DFT results

1. free monolayer of h-BN, one impact of a neutral 25 eV Xe atom, incident along the normal, aimed at a point 0.1 Å from the highest B atom, on a line that passes 0.10 Å from B at the top and 1.38 Å from N at the top, slab at 0 K, at the moment of the greatest force on the projectile: PBEsol on r2SCAN geometries (remark: not checked against measurements; one trajectory, not a mean) potential energy (relative to the slab at rest and the projectile far away) 7.63 eV
2. rearranged form of amorphous Al2O3 with F, one impact of a neutral 50 eV Ar atom, incident along the normal, aimed at a point 0.1 Å from the middle of the widest gap between the top atoms, on a line that passes 0.39 Å from Al 1.4 Å below the top and 1.55 Å from O 0.9 Å below the top, slab at 0 K, at the moment of the greatest force on the projectile: r2SCAN (remark: not checked against measurements; one trajectory, not a mean; a learned potential made the glass) potential energy (relative to the slab at rest and the projectile far away) 25.35 eV
3. NH2/NH-terminated amorphous Si3N4 after structural rearrangement, one impact of a neutral 5 eV Cl atom, incident along the normal, aimed at a point 0.1 Å from the highest Si atom, on a line that passes 0.60 Å from H 0.7 Å above the top and 0.66 Å from N at the top, slab at 0 K, at the moment of the greatest force on the projectile: PBEsol on r2SCAN geometries (remark: not checked against measurements; one trajectory, not a mean; a learned potential made the glass) potential energy (relative to the slab at rest and the projectile far away) 2.18 eV
4. fluorinated (-111) surface of monoclinic HfO2 with 18.3 fluorine atoms per square nanometer, one impact of a neutral 50 eV Xe atom, impinging along the normal, aimed 0.1 Å from the highest Hf, with the line 0.54 Å from an F atom 1.8 Å over the top and 0.10 Å from an Hf atom in the top level, surface at 0 K, at maximum projectile force: r2SCAN (remark: not checked against measurements; one trajectory, not a mean) potential energy (relative to the slab at rest and the projectile far away) 19.37 eV
5. (100)-oriented Si0.5Ge0.5 (2×1 surface reconstruction, termination of 1 Cl/dimer atom), one impact of a neutral 25 eV Xe atom, impinging along the normal, aimed 0.1 Å from the highest Si, with the line 0.64 Å from an Cl atom 1.9 Å over the top and 0.10 Å from an Si atom in the top level, surface at 0 K, at maximum projectile force: PBEsol on r2SCAN geometries (remark: not checked against measurements; one trajectory, not a mean) potential energy (relative to the slab at rest and the projectile far away) 6.17 eV
6. Si(100)-(2×1):H with one H per dimer Si atom, one impact of a neutral 15 eV Ar atom, impinging normally, impact parameters 1.92 Å (Si, 1.2 Å below the top) and 0.14 Å (Si, 2.5 Å below the top), slab 0 K, at the peak-force instant for the projectile: PBEsol on r2SCAN geometries (remark: not checked against measurements; one trajectory, not a mean) potential energy (relative to the slab at rest and the projectile far away) 8.41 eV
7. clean TiN(100) surface, one impact of a neutral 35 eV Ar atom, at normal incidence, lateral offsets 1.08 Å from N at the top and 1.12 Å from Ti 0.2 Å down from the top, surface at 0 K, at F_max on the projectile: r2SCAN (remark: not checked against measurements; one trajectory, not a mean) potential energy (relative to the slab at rest and the projectile far away) 17.97 eV
8. clean Ru(0001) surface, one impact of a neutral 75 eV Ar atom, incidence along the surface normal, lateral distance 0.77 Å to an Ru at the top and 1.30 Å to an Ru 2.0 Å below the top, slab temperature 0 K, at peak projectile force: r2SCAN (remark: not checked against measurements; one trajectory, not a mean) potential energy (relative to the slab at rest and the projectile far away) 37.42 eV
9. single-silanol α-cristobalite SiO2(101) (4.9 nm⁻²) dosed with 4.9 nm⁻² HCl, one impact of a neutral 25 eV Ar atom, incident along the normal, aimed at a point 0.1 Å from the highest Si atom, on a line that passes 1.42 Å from Cl 2.3 Å above the top and 0.07 Å from H 0.8 Å above the top, slab at 0 K, at the moment of the greatest force on the projectile: RPBE on r2SCAN geometries (remark: not checked against measurements; one trajectory, not a mean) potential energy (relative to the slab at rest and the projectile far away) 5.84 eV
10. bare W(110), one impact of a neutral 50 eV Ar atom, incident along the normal, aimed at a point 0.1 Å from the middle of the widest gap between the top atoms, on a line that passes 1.57 Å from W at the top and 1.73 Å from W at the top, slab at 0 K, at the moment of the greatest force on the projectile: r2SCAN (remark: not checked against measurements; one trajectory, not a mean) potential energy (relative to the slab at rest and the projectile far away) 32.60 eV
11. single layer of WS2, one impact of a neutral 5 eV Cl atom, incident along the normal, aimed at a point 0.1 Å from the highest W atom, on a line that passes 1.77 Å from S at the top and 1.80 Å from S at the top, slab at 0 K, at the moment of the greatest force on the projectile: RPBE on r2SCAN geometries (remark: not checked against measurements; one trajectory, not a mean) potential energy (relative to the slab at rest and the projectile far away) 3.84 eV
12. bare Mo(110), one impact of a neutral 50 eV Ar atom, incident at 55° from the normal, on a line that passes 1.28 Å from Mo at the top and 1.59 Å from Mo at the top, slab at 0 K, at the moment of the greatest force on the projectile: r2SCAN+rVV10 on r2SCAN geometries (remark: not checked against measurements; one trajectory, not a mean) potential energy (relative to the slab at rest and the projectile far away) 12.25 eV
13. clean MgO(100) surface, one impact of a neutral 50 eV Ar atom, incident along the normal, aimed at a point 0.1 Å from the highest Mg atom, on a line that passes 0.10 Å from Mg at the top and 0.09 Å from O 2.1 Å below the top, slab at 0 K, at the moment of the greatest force on the projectile: r2SCAN+rVV10 on r2SCAN geometries (remark: not checked against measurements; one trajectory, not a mean) potential energy (relative to the slab at rest and the projectile far away) 21.52 eV